Simulation summary

CrMnIrSi (F-43m) by DFT (r2SCAN) (remark: doubtful) -> net magnetization 0.50 μB/atom
V2TaN (C2/m, #12), (0 0 1) surface, 8.4 Å thick by DFT (r2SCAN) (remark: doubtful) -> net magnetization 0.36 μB/atom